crystal; symmetry; theory; mean Al-site bond distance (CN = 18) [angstrom]
AlPt2Si2; C2/m; DFT (r2SCAN); 3.216